Calculations on a neutral Se-on-S antisite (next to 1 Cd and 3 Hg) in Cd4Hg2S3Se3 (P3m1) (36-atom cell) with HSE06@PBE yield a calculated width of the largest electronic gap close to E_F of 0.866 eV and a calculated energy of the lowest unoccupied state relative to the highest occupied state of 0.866 eV.
Calculations on a neutral O vacancy (site 2 of 3) in theta-Al2O3 (C2/m) (30-atom cell) with DFT-r2SCAN yield a calculated width of the largest electronic gap close to E_F of 4.092 eV and a calculated energy of the lowest unoccupied state relative to the highest occupied state of 4.092 eV. Measurements on undoped Al2O3 (θ, C2/m) find a band gap of 7.4 eV.
Calculations on Se (P3121) with DFT-PBEsol yield a calculated width of the largest electronic gap close to E_F of 0.379 eV and a calculated energy of the lowest unoccupied state relative to the highest occupied state of 0.379 eV. When Se (P3121) is measured, the band gap is 1.79 eV (hexagonal (grey, metallic), 300 K).
With DFT-HSE06, we obtain for trigonal Mg6S2Se3Te (P3m1, #156) a calculated width of the largest electronic gap close to E_F of 2.304 eV and a calculated energy of the lowest unoccupied state relative to the highest occupied state of 2.304 eV.